| Compound | Space group | System | Functional | Remark | Largest atomic spin magnetic moment [Bohr magnetons] |
|---|---|---|---|---|---|
| S4 Se4 U1 Zr3 | Pm | - | hybrid DFT (HSE06) | - | 1.849 |
| double perovskite Ba2UZnO6 | - | point defect Os_U, 1 of 4 replaced | DFT (PBEsol) | doubtful | 0.799 |
| F6 Fe1 Y1 | C2/m | sheet, layer number N = 1 | DFT (r2SCAN) | - | 4.181 |
| Bi1 La1 O2 Te1 | I4mm | point defect V_La×, 25-atom supercell | DFT (PBEsol) | doubtful: the cell, or its vacuum, may be too small for this result | 0.036 |